DFT results

InAuZr (space group F4̄3m) by r²SCAN → bulk modulus K 119 GPa